formula & system & method & remark & thermochemical threshold energy at 0 K [eV] \\
\hline
gas-phase electron-impact dissociative ionization e + AlH$_3$(AsH$_3$) → AlH$_2$(AsH$_3$)⁺ + H + 2e & - & PBE0-D3(BJ)//ωB97X-D3(BJ) & not checked against measurements & 9.42 \\
the gas-phase dissociative electron attachment e⁻ + 1,2,4,5-C6H2F4 → C6HF4⁻ (SMILES Fc1[c]c(F)c(F)cc1F) + H & parent molecule: 1,2,4,5-tetrafluorobenzene & PBE0-D3(BJ)//ωB97X-D3(BJ) & not checked against measurements & 2.10 \\
gas-phase dissociative electron attachment e⁻ + AlMe2F → AlMeF + CH3⁻ & - & r2SCAN-D4//ωB97X-D3(BJ) & not checked against measurements & 3.41 \\
gas-phase dissociative electron attachment e⁻ + Ir(OMe)3 → Ir(OMe)2⁻ + OCH3 & - & B2GP-PLYP-D3(BJ)//ωB97X-D3(BJ) & not checked against measurements & 1.21 \\
gas-phase dissociative electron attachment e⁻ + InMe2(GeH3) → InMe2 + GeH3⁻ & - & CCSD(T)//ωB97X-D3(BJ) & not checked against measurements & 1.04 \\
the gas-phase dissociative electron attachment e⁻ + aniline → C6H6N⁻ (SMILES [NH]c1ccccc1) + H & - & CCSD(T)//ωB97X-D3(BJ) & not checked against measurements & 2.26 \\
gas-phase dissociative ionization e⁻ + InH2Me → InH2 + CH3⁺ + 2 e⁻ & - & CCSD(T)//ωB97X-D3(BJ) & not checked against measurements & 12.54 \\
gas-phase reaction e + SiN → Si⁺ + N + 2e & parent molecule: silicon mononitride & B2GP-PLYP-D3(BJ)//ωB97X-D3(BJ) & not checked against measurements & 12.28 \\
gas-phase dissociative ionization e⁻ + SbCl2(OEt) → SbCl2⁺ + OEt + 2 e⁻ & - & r2SCAN-D4//ωB97X-D3(BJ) & not checked against measurements; a structure keeps a stray imaginary mode & 11.25 \\
electron-attachment-induced PF$_3$ loss from gas-phase Pt(PF$_3$)$_4$ giving Pt(PF$_3$)$_3$⁻ & - & B2GP-PLYP-D3(BJ)//ωB97X-D3(BJ) & not checked against measurements & -0.32 \\
gas-phase dissociative ionization e⁻ + HfMeCl → HfMe⁺ + Cl + 2 e⁻ & - & r2SCAN-D4//ωB97X-D3(BJ) & not checked against measurements & 11.62 \\
the gas-phase dissociative electron attachment e⁻ + AlH(SiMe3) → AlH + SiMe3⁻ & - & r2SCAN-D4//ωB97X-D3(BJ) & not checked against measurements & 1.00 \\
the gas-phase dissociative electron attachment e⁻ + Ir(acac)2 → Ir(acac)⁻ + acac & acac: acetylacetonato & B2GP-PLYP-D3(BJ)//ωB97X-D3(BJ) & not checked against measurements; a ground state's spin is unsure & 4.51 \\
electron-impact ion-pair formation from gas-phase CF$_3$O giving CF$_3$⁺ and O⁻ & parent molecule: trifluoromethoxy radical & ωB97M-V//ωB97X-D3(BJ) & not checked against measurements & 11.73 \\
gas-phase dissociative electron attachment e⁻ + SeCl(NEtMe) → SeCl + NEtMe⁻ & - & ωB97M-V//ωB97X-D3(BJ) & not checked against measurements & 1.70 \\
electron-impact ion-pair formation of Ru⁺ and Cl⁻ from gas-phase RuCl & - & r2SCAN-D4//ωB97X-D3(BJ) & not checked against measurements; an atom's spin-orbit lowering may be too small & 7.70 \\